{"formula": "bare ruthenium (Ru(0001)) versus amorphous Si₃N₄ with F at 4.3 and NH at 4.3 per nm²", "case": "initial uptake of bis(cyclopentadienyl)ruthenium with no inhibitor, precursor at 10 Pa", "xc": "transition-state theory on rev-vdW-DF2//r2SCAN+rVV10 (no better than guessing on published processes)", "remark": "this method missed its lab check on sticking probabilities; first steps on ideal surfaces, not a film's selectivity; one patch of a glass that a learned potential made; the slab has a lower form; this approach missed its lab check on selectivity; uptake on Ru(0001) may be too high; uptake on fluorinated Si3N4 may be too high", "log10 of the uptake rate on Ru(0001) over that on fluorinated Si₃N₄ at 250 °C": 22.2, "log10 of the uptake rate on Ru(0001) over that on fluorinated Si₃N₄ at 350 °C": 18.6}